Calculations on BiSbSeTe2 (Cm) with HSE06+D3(BJ) yield a CBM effective mass of 0.10 m0.
Calculations on the (110) surface of NaNiO2 (P21/c) (11.7 Å film) with r2SCAN+rVV10 yield a conduction band minimum below the vacuum level of 4.04 eV.
Calculations on the (001) surface of Bi2Mg (C2/m) (film 8.6 angstroms in thickness) with vdW-DF3-opt2 (remark: doubtful: it includes the strain energy of another functional's geometry) yield a specific surface energy of 0.39 J/m².
With r2SCAN+D3(BJ), we obtain for a neutral Se_i center in Pt3TeS2Se3 (P3m1) (calculated in a cell of 36 atoms) (remark: doubtful: the result may have an error that comes from the set-up or the analysis) a greatest distance moved by any host atom of 1.737 Å.